DFT results

tetragonal MnFeCo$_{3}$Pt$_{3}$ in No. 99 | PET-OMat-S (machine-learned potential) (remark: without LO-TO splitting) | highest-frequency Γ mode without LO–TO splitting: 246 cm^-1
trigonal ordered GaSe$_{0.625}$S$_{0.375}$ in No. 156, under biaxial strain of -4.5% in the (0001) plane, other dimensions fixed | HSE06@PBE | calculated lowest direct bandgap: 2.692 eV
cubic YRh$_{3}$C in No. 221 | LDA (remark: without LO-TO splitting) | highest-frequency Γ mode without LO–TO splitting: 418 cm^-1
monoclinic GeSi$_{5}$ in No. 12 | GFN1-xTB (tight binding) | calculated bandgap: 0.15 eV